WCl4 (space group C2/m)
functional: revPBE
spin moment of W: 0.00 μB

monoclinic violet tungsten oxide
functional: r²SCAN+U
spin moment of W: 0.58 μB